DFT-r2SCAN gives intermetallic Ti4VGa3 (213) [I4/mmm] a work function Φ of 3.88 eV.